Calculated properties

## monoclinic Ca2Ni2Sr (space group C2/c)
r2SCAN results
site-projected magnetic moment of Ni: 0.29 Bohr magnetons